- Al2SiO5 (C2/c, no. 15): optB88-vdW (remark: doubtful: it includes the strain energy of another functional's geometry) total-energy difference E − E_P-1 58.52 meV/atom
- Ba2LaRuO6 (C2/m, no. 12): MACE-MPA-0 (machine-learned potential) total-energy difference E − E_P-1 0.00 meV/atom
- AlCu (R-3m): revTPSS (remark: doubtful: it includes the strain energy of another functional's geometry) total-energy difference E − E_P-1 98.12 meV/atom